- bare AlN(10-10), reaction Hf(NMe2)4 → Hf(NMe2)3* + NMe2* (dissociative adsorption), 0.93 nm² cell: RPBE//r2SCAN+rVV10 (remark: not checked against measurements) reaction energy relative to the separated reactants -1.80 eV, energy change from the separated reactants to the product, at the best site located -2.14 eV
- Cu2O(100) slab with 5.6 bridge-bonded OH per nm² (native Cu oxide model), reaction Ru(EtCp)2 → C14H17Ru* + H* (by C-H scission; Ru(EtCp)2 = bis(ethylcyclopentadienyl)ruthenium) at a full inhibitor layer of aniline (bound by aniline + OH* → C6H6N* + H2O; 4.2 per nm²), cell footprint 1.43 nm²: rev-vdW-DF2//r2SCAN+rVV10 (remark: not checked against measurements; a surface atom is drawn up, over an unknown barrier; from a constrained structure, not a true saddle) transition-state energy relative to the separated reactants 2.88 eV, barrier height measured from the adsorbed state 3.49 eV, ΔE‡ shift of the TS level by the inhibitor (inhibited − uninhibited, best site on each) 2.17 eV
- hydroxylated α-Al2O3(0001) surface (15.3 bridging OH nm⁻²), reaction O-H* + BCl3 → O-BCl2* + HCl (first ligand exchange), cell cross-section 1.37 nm² parallel to the surface: transition-state theory on RPBE//r2SCAN+rVV10 (remark: r2SCAN+rVV10 missed its lab check on barriers; the products lie above the transition state) lg(k/s⁻¹), adsorbed state → TS, at 100 °C 9.0, lg(k/s⁻¹), adsorbed state → TS, at 200 °C 9.8, lg(k/s⁻¹), adsorbed state → TS, at 300 °C 10.3, lg(k/s⁻¹), adsorbed state → TS, at 400 °C 10.7
- oxygen vacancy in amorphous In–Ga–Zn–O (In:Ga:Zn = 2:1:1), average over samples, Fermi energy at the conduction band bottom, with respect to ½O2: DFT-r2SCAN (remark: a learned potential made the glass; not checked against measurements) defect formation energy at the lowest-energy site, q = +2 1.64 eV, defect formation energy at the lowest-energy site, q = 0 2.57 eV
- clean ruthenium (0001) surface, reaction Hf(MeCp)2Me(OMe) → C14H19HfO* + H* (by C-H scission; Hf(MeCp)2Me(OMe) = methoxo(methyl)bis(methylcyclopentadienyl)hafnium) at a full inhibitor layer of trimethoxy(propyl)silane (bound by Si(nPr)(OMe)3 → SiC6H15O3* + ½ H2; 1.9 per nm²), cell footprint 1.57 nm²: r2SCAN+rVV10 reacting C···H separation at the transition state 1.86 Å, reacting H···Ru separation at the transition state 2.00 Å, reacting C···Ru separation at the transition state 3.28 Å
- non-crystalline SiO2 with 4.1 surface OH groups per square nanometer, reaction C2H5O* + H* → EtOH at a full inhibitor layer of ethanol (bound by EtOH + OH* → C2H5O* + H2O; 3.4 per nm²), cell footprint 1.45 nm²: transition-state theory on rev-vdW-DF2//r2SCAN+rVV10 (remark: r2SCAN+rVV10 missed its lab check on layers' densities and losses; a lower path may exist; one patch of a glass that a learned potential made; the products lie above the transition state; the slab has a lower form) forward Arrhenius activation energy at 250 °C 1.45 eV, log10(k_f/s⁻¹) at 250 °C -1.3
- clean CoSi2(111) with the surface stacking sequence Si/Co/Si, W atom (in F5W; bonded to 5 F, and to Co of the surface) of reacted WF6 (split into F5W (on Co and Si) and F (on Si)), surface coverage 0.91 nm⁻²: r2SCAN ΔSCF on r2SCAN+rVV10 geometries (remark: its lab check passed, but had no case like this; its calibration, in a metal, may not carry over; other products may be lower; less sure for a transition metal in a compound) W 4f7/2 BE (vs. E_F, one-point calibration to experiment) 33.77 eV
- gaseous As(NMe2)⁺, cation of: (dimethylamido)arsenic: ωB97M-V//ωB97X-D3(BJ) spin degeneracy of the electronic ground state 2
- reaction RuH2(PF3)4(g) + 18 Al(CH3CH(CH2)CH3)3(g) → RuAl6(s) + 12 Al(CH3CH(CH2)CH3)2F(g) + 8 CH3CH(CH3)CH3(g) + 22 CH3C(CH2)CH3(g) + 2 H2(g) + 4 PH3(g): r2SCAN+rVV10//rev-vdW-DF2 (remark: this method missed its lab check, putting depositions too far uphill) electronic contribution to the reaction energy 0.30 eV, ΔG at 200 °C with each gas at 1 bar -24.53 eV, ΔG at 300 °C with each gas at 1 bar -29.21 eV, ΔG at 400 °C with each gas at 1 bar -33.83 eV
- bare Ru(0001) versus methylated amorphous SiO2 (a model of SiOCH), with 2.8 Si-CH3 and 1.4 OH per nm², initial uptake of (2,4-dimethylpentadienyl)(ethylcyclopentadienyl)ruthenium after the inhibitor (dimethylamino)trimethylsilane (100 Pa; a layer with a one-molecule gap in each cell wherever it stays, which leaves SiOCH with none), precursor at 10 Pa: transition-state theory on r2SCAN+rVV10 (no better than guessing on published processes) (remark: this method missed its lab check on sticking probabilities; first steps on ideal surfaces, not a film's selectivity; one patch of a glass that a learned potential made; the limits are for a further step that takes 1 s or no time; the slab may have a lower form; this approach missed its lab check on selectivity; uptake on Ru(0001) may be too high; uptake on SiOCH may be too low) lower bound on the base-10 logarithm of the uptake rate on Ru(0001) relative to SiOCH at 150 °C 11.2, upper limit of log10 of the uptake rate on Ru(0001) over that on SiOCH at 150 °C 12.7
- V_O + Se near the interface of a-Al2O3 on a-InGaZnO4, 0.6 angstroms inside the Al2O3 (amorphous) from interface 1: DFT-HSE06 (remark: one site in one model; the passivant doesn't stay bonded at the defect; its depth differs with its charge) net spin magnetic moment in charge state +4 0.00 μB, nearest-neighbour distance of the Se atom (Se–O), q = +4 1.758 Å, atomic charge of Se in the intrinsic atomic orbital basis, charge state +4 0.86 e
- amorphous In-Zn oxide (In:Zn = 1:1), O atom (bonded to 4 In; 3.66 Å from the defect) at interstitial H (charge -1; as a hydroxyl; nearest metals Zn at 2.0 Å, In at 2.4 Å, In at 2.7 Å, In at 2.7 Å and In at 3.0 Å): DFT-r2SCAN (remark: such values missed their lab check; a learned potential made the glass; metals trap two of the electrons, and in HSE06 such forms are almost never as stable as charge +1) ¹⁷O quadrupole coupling constant (C_Q) 2.44 MHz, η_Q 0.57
- monoclinic hafnium oxide, Sn at the Hf position (Sn_Hf), lowest-energy configuration for each charge state: DFT-HSE06 (remark: the supercell may bias an open shell's anisotropy; not checked against measurements) lowest principal value of the elastic dipole tensor for q = +1, E_F = E_VBM (positive = expansive) -1.4 eV, middle principal elastic dipole moment at charge +1, Fermi level at VBM (sign convention: positive expands the crystal) 1.7 eV, most positive principal value of the elastic dipole tensor for charge state +1, Fermi level pinned at the VBM (positive for an expansive defect) 3.7 eV
- Ni in place of one Ti atom 1.0 Å below the Si-terminated C54-TiSi2(111) surface, axes a < b < c: RPBE on rescaled rev-vdW-DF2 geometries (remark: the same calculation in rev-vdW-DF2 missed its lab check on pure metals; the clean surface is partly reconstructed) Ni-for-Ti replacement energy (reference states: ferromagnetic solid for Ni, elemental solid for Ti) 0.75 eV, segregation energy relative to the equivalent site 4.7 Å below the surface (negative if this site is favored) -1.16 eV
- gadolinium–germanium co-doped tetragonal Hf0.5Zr0.5O2 (P42/nmc), on 6.25% and 3.12% of cation sites respectively, with 1.56% of O sites vacant as compensation, fully relaxed, single Zr15Hf14Gd2GeO63 SQS: DFT-PBEsol (remark: not checked against measurements; 4f levels left out) computed energy band gap (counting any defect levels) 4.12 eV
- bixbyite Y2O3 exposing an adsorbate-free (111) plane, O atom (in ClMoO2; bonded to Mo) of reacted MoO2Cl2 (split into ClMoO2 (on O and Y) and Cl (on Y)), surface coverage 0.52 nm⁻²: HSE06 ΔSCF on r2SCAN+rVV10 geometries (remark: not checked against measurements; other products may be lower) O 1s core-level shift with respect to Mo-bound O in gaseous MoO2Cl2 -2.80 eV